Calculated properties

DFT-LDA predicts that w-Ga0.75Sc0.25N with 6.25% O on the anion sublattice and 2.08% compensating vacancies on the cation sublattice (zero stress, single Ga35Sc12N45O3 SQS, homogeneous polarization switching via the nonpolar h-BN-like phase) has a half the switched polarization along c of 119.2 μC cm⁻².
DFT-LDA gives wurtzite GaN with 25% Sc on the cation sublattice ((0001) film, +1% biaxial strain, Ga36Sc12N48 SQS cell, homogeneous polarization switching via the h-BN-like structure) a half the switched polarization along c of 118.5 μC cm⁻².
r²SCAN+rVV10 gives wurtzite AlN with B on 4.17% of the cation sites (stress-free, one quasi-random Al46B2N48 cell, uniform polarization reversal through the layered hexagonal structure) a half the switched polarization along c of 137.1 μC cm⁻², an average displacement of the anions with respect to the cations of 1.171 Å and a path-averaged effective charge of an anion of -2.97 e.
GGA-PBEsol predicts that wurtzite GaN with 33.3% Y on the cation sublattice ((0001) film, 0% biaxial strain, Ga32Y16N48 SQS cell, homogeneous polarization switching via the h-BN-like structure) has a half the switched polarization along c of 106.1 μC cm⁻².
GGA-PBEsol predicts that wurtzite GaN with 50% Y on the cation sublattice (zero stress, single Ga24Y24N48 SQS, homogeneous polarization switching via the nonpolar h-BN-like phase) has a half the switched polarization along c of 83.4 μC cm⁻².
DFT-LDA predicts that wurtzite Al0.75Sc0.25N with 16.7% Y on the cation sublattice ((0001) film, +1% biaxial strain, Al28Sc12Y8N48 SQS cell, homogeneous polarization switching via the h-BN-like structure) has a half the switched polarization along c of 89.5 μC cm⁻².
r2SCAN meta-GGA gives wurtzite Al0.75Sc0.25N with 4.17% Gd on the cation sublattice (zero stress, single Al34Sc12Gd2N48 SQS, homogeneous polarization switching via the nonpolar h-BN-like phase) a half the switched polarization along c of 114.5 μC cm⁻².
DFT-LDA gives wurtzite ZnO with 66.7% Mg on the cation sublattice (zero stress, single Mg32Zn16O48 SQS, homogeneous polarization switching via the nonpolar h-BN-like phase) a half the switched polarization along c of 79.9 μC cm⁻².
r2SCAN meta-GGA predicts that wurtzite AlN with Gd on 4.17% of the cation sites (stress-free, one quasi-random Al46Gd2N48 cell, uniform polarization reversal through the layered hexagonal structure) has a half the switched polarization along c of 131.5 μC cm⁻².
GGA-PBEsol gives wurtzite GaN with Sc on 8.33% of the cation sites ((0001) film at +2% biaxial strain, one quasi-random Ga44Sc4N48 cell, uniform polarization reversal through the layered hexagonal structure) a half the switched polarization along c of 122.2 μC cm⁻².
DFT-LDA predicts that wurtzite Al0.75Sc0.25N doped with Zn on 12.5% of cation sites and charge-compensated by vacancies on 4.17% of the N sites (zero stress, single Al30Sc12Zn6N46 SQS, homogeneous polarization switching via the nonpolar h-BN-like phase) has a half the switched polarization along c of 100.8 μC cm⁻².
GGA-PBEsol predicts that wurtzite AlN with B on 12.5% of the cation sites (stress-free, one quasi-random Al42B6N48 cell, uniform polarization reversal through the layered hexagonal structure) has a half the switched polarization along c of 140.4 μC cm⁻².